Calculated properties

Fe4CoPt2Ni(110) (P4mm) (5.7 Å thin film) was studied in r2SCAN, where its work function φ equals 4.8 eV.
Within PBEsol, CrIr2(001) (Cmcm) (10.6 Å thin film) is found to have a work function φ of 5.3 eV.
Within LDA, PuRu(110) (Pm-3m) (7.0 Å thin film) (remark: doubtful) is found to have a work function φ of 3.4 eV.
ZrTa5Ru6(001) (P2/m) (13.6 Å thin film) was studied in PBEsol, where its work function φ equals 4.7 eV.
Within PBEsol, the (010) surface of AlCu (P21/m) (11.9 Å film) is found to have a work function φ of 4.7 eV.
Within TM, a (001) film of Al5Se8 (about 10 Å thick, with S for the outermost Se) is found to have a work function φ of 5.6 eV.
Within r2SCAN, the (100) surface of Ir2Zn2B (P4/mbm) (11.3 Å film) is found to have a work function φ of 4.3 eV.
A (010) film of V3W3Cr2 (about 8 Å thick ({110} on the underlying tetragonal axes)) was studied in PBEsol, where its work function φ equals 4.8 eV.
Within HSE06, Cu3Al4(11-20) (R-3m) (4.2 Å thin film) is found to have a work function φ of 4.4 eV.
HgBi2(10-10) (P-3m1) (11.7 Å thin film) was studied in PBEsol, where its work function φ equals 4.0 eV.
ZrAu2(110) (I4/mmm) (7.5 Å thin film) was studied in LDA, where its work function φ equals 4.5 eV.
Zr3O(11-20) (P6_322) (14.0 Å thin film) was studied in HSE06, where its work function φ equals 3.3 eV.
VMoN2(11-20) (P-6m2) (8.4 Å thin film) was studied in HSE06, where its work function φ equals 4.6 eV.
Within r2SCAN, Hf2N(001) (Pnnm) (6.4 Å thin film) is found to have a work function φ of 3.4 eV.
Within PBEsol, Cu6Zn(10-11) (R-3) (12.7 Å thin film) is found to have a work function φ of 4.4 eV.
Within HSE06, Fe2CoPt2Ni(110) (P4mm) (3.7 Å thin film) (remark: doubtful) is found to have a work function φ of 4.6 eV.